| Crystal | Symmetry | Method | Remark | Magnetic moment per atom [μ_B/atom] |
|---|---|---|---|---|
| monoclinic Mn16SbO31 | Cm, No. 8 | r2SCAN+U | the magnetic order is undecided | 1.1 |